First-principles data

- the aqueous cleavage of the Si-N bond of SiF3-N(SiH3)2 (a cluster model of silicon nitride) by water, 4 further explicit waters, in pure water, associative path: r2SCAN-D4/SMD//B3LYP-D4 (remark: this method missed its lab check) Gibbs energy of the fourth transition state relative to the separated reactants (Si-N breaks, 25 °C) 6.1 kJ/mol, Gibbs energy of the product complex relative to the separated reactants (25 °C) -23.5 kJ/mol
- cleavage of the Si–O bond by H₃PO₄ in water for the SiF₃-OSi(OH)₃ cluster model of SiO₂, 2 further explicit waters, etchant at 1 mol/L, associative path: ωB97M-V/SMD//B3LYP-D4 (remark: this method missed its lab check; the vibrations don't confirm a saddle) Gibbs energy of the fourth transition state relative to the separated reactants (Si-O breaks, 25 °C) 42.0 kJ/mol